Task: estimate the HSE result for Te on S's site beside a vacancy of S in the same plane in free-standing monolayer 2H-MoS2 (remark: not checked against measurements).
Answer: binding energy (positive if they attract) (between neutral defects) 0.05 eV